First-principles data

When MoCl5 adsorbed on a full inhibitor layer of trimethylamine (bound by NMe3 → C3H8N* + ½ H2; 3.4 per nm²) on bare tungsten(110) (1.48 nm² of surface per supercell) is calculated with r2SCAN+rVV10, the shortest chlorine–tungsten distance, from the molecule to the surface is 2.43 Å, the shortest molybdenum–tungsten distance, from the molecule to the surface is 2.73 Å, the vertical distance of the precursor's Mo above the undisturbed layer's highest heavy atom is -0.8 Å and the total Bader charge of the adsorbed molecule is -2.03 e.